1. amorphous InGaZnO4, Zn atom (with a share of the trapped electrons; neighbours O at 1.94, 2.00 and 2.36 Å; nearest metal Ga at 2.42 Å; 1.54 Å from the defect) at an O vacancy (charge 0; the missing O was bonded to 1 Ga and 3 Zn; nearest metals Ga at 1.5 Å, Zn at 1.5 Å, Zn at 2.6 Å, Zn at 2.7 Å and Ga at 3.6 Å): HSE06 ΔSCF on r²SCAN geometries (remark: not checked against measurements; a learned potential made the glass) zinc 2p core-level binding energy minus its mean value in the film without defects 0.43 eV